With r2SCAN, we obtain for Pb4STe3 in R-3m, rhombohedral (R3m order with 12% unlike pairs) an atomic volume of 32.6 Å3/atom.